Simulation summary

- Sc4Zn3Si (R-3m, rhombohedral), (10-10) slab, thickness t = 5.4 Å: r2SCAN work function 3.4 eV
- CsNa2SbSe4 (I-42m, tetragonal), substitutional As on the Se site (As_Se), site fraction 1/16: PBEsol (remark: doubtful) theoretical widest gap near the Fermi level 0.694 eV
- Rh7Al (Fm-3m, cubic), neutral vacant Rh site (Va_Rh) (next to 12 Rh), 32-atom supercell, Al-rich conditions: PET-MAD-S 1.6 (machine-learned potential) formation energy 2.3 eV
- Zr2Fe3Si (P63/mmc, hexagonal): r2SCAN lattice constant a 4.982 Å, lattice constant c 8.164 Å, density 7.154 g/cm³, mean distance to the nearest neighbour 2.618 Å, shortest distance between two atoms 2.452 Å
- Zr5GaSn2 (C2/c, monoclinic), neutral antisite Zr on the Sn sublattice (Zr_Sn), 32-atom simulation cell: r2SCAN mean outward shift of the defect site's first shell of neighbours -0.026 Å, largest shift of a host atom 0.163 Å
- CaY2Ag6 (P6/mmm, hexagonal): PBEsol density of states within about 0.4 eV of the Fermi level 0.589 states/eV per atom
- LuAg4 (C2/m, monoclinic), neutral antisite Lu on the Ag sublattice (Lu_Ag), 30-atom simulation cell: PBEsol density of states within about 0.4 eV of the Fermi level 0.318 states/eV per atom
- La4B2N5 (C2/m, monoclinic): rSCAN density of states within about 0.4 eV of the Fermi level 0.112 states/eV per atom